Simulation summary

formula, case, functional, result
an isolated pair of neutral S and Ta atoms, lowest electronic state found, scalar-relativistic r2SCAN, E(next) − E(lowest) for the electron configurations found at R = 0.35 Å 0.18 eV; E(next) − E(lowest) for the electron configurations found at R = 1 Å 0.21 eV; E(next) − E(lowest) for the electron configurations found at R = 1.1 Å 0.55 eV; E(next) − E(lowest) for the electron configurations found at R = 1.2 Å 0.62 eV; E(next) − E(lowest) for the electron configurations found at R = 1.3 Å 0.03 eV; E(next) − E(lowest) for the electron configurations found at R = 1.4 Å 0.13 eV
pair of neutral Be and Mg atoms in vacuum, lowest electronic state found, scalar-relativistic r2SCAN, E(next) − E(lowest) for the electron configurations found at R = 1.8 Å 0.72 eV; E(next) − E(lowest) for the electron configurations found at R = 2 Å 0.15 eV; E(next) − E(lowest) for the electron configurations found at R = 2.2 Å 0.21 eV; E(next) − E(lowest) for the electron configurations found at R = 2.4 Å 0.52 eV; E(next) − E(lowest) for the electron configurations found at R = 2.6 Å 0.79 eV
pair of neutral Co and Tc atoms in vacuum, lowest electronic state found, scalar-relativistic r2SCAN, E(next) − E(lowest) for the electron configurations found at R = 0.35 Å 0.13 eV; E(next) − E(lowest) for the electron configurations found at R = 0.4 Å 0.25 eV; E(next) − E(lowest) for the electron configurations found at R = 0.45 Å 0.30 eV; E(next) − E(lowest) for the electron configurations found at R = 0.5 Å 0.24 eV; E(next) − E(lowest) for the electron configurations found at R = 0.6 Å 0.04 eV; E(next) − E(lowest) for the electron configurations found at R = 0.7 Å 0.84 eV
system of two uncharged Ga atoms in free space, lowest electronic state found, scalar-relativistic r2SCAN, E(next) − E(lowest) for the electron configurations found at R = 1.1 Å 0.39 eV; E(next) − E(lowest) for the electron configurations found at R = 1.2 Å 0.77 eV; E(next) − E(lowest) for the electron configurations found at R = 2 Å 0.97 eV; E(next) − E(lowest) for the electron configurations found at R = 2.2 Å 0.51 eV
pair of neutral N and W atoms in vacuum, lowest electronic state found, scalar-relativistic r2SCAN, E(next) − E(lowest) for the electron configurations found at R = 1.5 Å 0.72 eV
pair of neutral N and Nb atoms in vacuum, lowest electronic state found, scalar-relativistic r2SCAN, E(next) − E(lowest) for the electron configurations found at R = 0.25 Å 0.16 eV; E(next) − E(lowest) for the electron configurations found at R = 0.3 Å 0.22 eV; E(next) − E(lowest) for the electron configurations found at R = 0.35 Å 0.35 eV; E(next) − E(lowest) for the electron configurations found at R = 0.4 Å 0.40 eV; E(next) − E(lowest) for the electron configurations found at R = 0.45 Å 0.72 eV; E(next) − E(lowest) for the electron configurations found at R = 0.5 Å 0.66 eV
pair of neutral Be and Co atoms in vacuum, lowest electronic state found, scalar-relativistic r2SCAN, E(next) − E(lowest) for the electron configurations found at R = 1 Å 0.06 eV; E(next) − E(lowest) for the electron configurations found at R = 1.5 Å 0.92 eV; E(next) − E(lowest) for the electron configurations found at R = 1.6 Å 0.47 eV
an isolated pair of neutral Ar and Se atoms, lowest electronic state found, scalar-relativistic r2SCAN, E(next) − E(lowest) for the electron configurations found at R = 3.25 Å 0.13 eV
pair of neutral F and Ne atoms in vacuum, lowest electronic state found, scalar-relativistic r2SCAN, E(next) − E(lowest) for the electron configurations found at R = 0.07 Å 0.81 eV; E(next) − E(lowest) for the electron configurations found at R = 0.2 Å 0.68 eV; E(next) − E(lowest) for the electron configurations found at R = 0.25 Å 0.57 eV; E(next) − E(lowest) for the electron configurations found at R = 0.3 Å 0.51 eV; E(next) − E(lowest) for the electron configurations found at R = 0.4 Å 0.22 eV; E(next) − E(lowest) for the electron configurations found at R = 1.8 Å 0.82 eV
pair of neutral Si and Zn atoms in vacuum, lowest electronic state found, scalar-relativistic r2SCAN, E(next) − E(lowest) for the electron configurations found at R = 0.2 Å 0.38 eV; E(next) − E(lowest) for the electron configurations found at R = 0.7 Å 0.02 eV; E(next) − E(lowest) for the electron configurations found at R = 0.8 Å 0.64 eV; E(next) − E(lowest) for the electron configurations found at R = 0.9 Å 0.50 eV; E(next) − E(lowest) for the electron configurations found at R = 1 Å 0.09 eV; E(next) − E(lowest) for the electron configurations found at R = 1.1 Å 0.26 eV
an isolated pair of neutral Cr and Rb atoms, lowest electronic state found, scalar-relativistic r2SCAN, E(next) − E(lowest) for the electron configurations found at R = 0.3 Å 0.36 eV; E(next) − E(lowest) for the electron configurations found at R = 0.35 Å 0.06 eV; E(next) − E(lowest) for the electron configurations found at R = 0.4 Å 0.07 eV; E(next) − E(lowest) for the electron configurations found at R = 0.45 Å 0.65 eV; E(next) − E(lowest) for the electron configurations found at R = 0.5 Å 0.33 eV; E(next) − E(lowest) for the electron configurations found at R = 0.6 Å 0.76 eV
pair of neutral Na and Sr atoms in vacuum, lowest electronic state found, scalar-relativistic r2SCAN, E(next) − E(lowest) for the electron configurations found at R = 0.25 Å 0.17 eV; E(next) − E(lowest) for the electron configurations found at R = 0.6 Å 0.19 eV; E(next) − E(lowest) for the electron configurations found at R = 0.7 Å 0.65 eV; E(next) − E(lowest) for the electron configurations found at R = 0.8 Å 0.01 eV; E(next) − E(lowest) for the electron configurations found at R = 0.9 Å 0.53 eV; E(next) − E(lowest) for the electron configurations found at R = 1 Å 0.63 eV
pair of neutral Ti and Fe atoms in vacuum, lowest electronic state found, scalar-relativistic r2SCAN, E(next) − E(lowest) for the electron configurations found at R = 0.2 Å 0.94 eV; E(next) − E(lowest) for the electron configurations found at R = 0.35 Å 0.43 eV; E(next) − E(lowest) for the electron configurations found at R = 0.4 Å 0.61 eV; E(next) − E(lowest) for the electron configurations found at R = 0.45 Å 0.33 eV; E(next) − E(lowest) for the electron configurations found at R = 0.5 Å 0.58 eV; E(next) − E(lowest) for the electron configurations found at R = 1.2 Å 0.99 eV
pair of neutral He and Lu atoms in vacuum, lowest electronic state found, scalar-relativistic r2SCAN, E(next) − E(lowest) for the electron configurations found at R = 2.4 Å 0.17 eV; E(next) − E(lowest) for the electron configurations found at R = 2.6 Å 0.13 eV; E(next) − E(lowest) for the electron configurations found at R = 2.8 Å 0.09 eV; E(next) − E(lowest) for the electron configurations found at R = 3 Å 0.07 eV; E(next) − E(lowest) for the electron configurations found at R = 3.25 Å 0.04 eV
pair of neutral K and Ca atoms in vacuum, lowest electronic state found, scalar-relativistic r2SCAN, E(next) − E(lowest) for the electron configurations found at R = 0.25 Å 0.20 eV; E(next) − E(lowest) for the electron configurations found at R = 0.3 Å 0.89 eV; E(next) − E(lowest) for the electron configurations found at R = 0.35 Å 0.86 eV; E(next) − E(lowest) for the electron configurations found at R = 0.4 Å 0.27 eV; E(next) − E(lowest) for the electron configurations found at R = 0.45 Å 0.47 eV; E(next) − E(lowest) for the electron configurations found at R = 0.7 Å 0.26 eV
pair of neutral C and Na atoms in vacuum, lowest electronic state found, scalar-relativistic r2SCAN, E(next) − E(lowest) for the electron configurations found at R = 0.25 Å 0.51 eV; E(next) − E(lowest) for the electron configurations found at R = 0.7 Å 0.58 eV; E(next) − E(lowest) for the electron configurations found at R = 0.8 Å 0.10 eV; E(next) − E(lowest) for the electron configurations found at R = 0.9 Å 0.58 eV; E(next) − E(lowest) for the electron configurations found at R = 1 Å 0.86 eV; E(next) − E(lowest) for the electron configurations found at R = 1.1 Å 0.96 eV